| Crystal | Space group | System | Method | Result |
|---|---|---|---|---|
| Al3Ta2W | No. 166 | - | r2SCAN | ρ × λ parallel to the c axis 13.40 10⁻¹⁶ Ω m² |
| As3Bi2Ga3In2 | No. 160 | with the lattice vectors of In2Ga3As3Sb2 | optB86b-vdW | calculated band-gap energy 0.00 eV |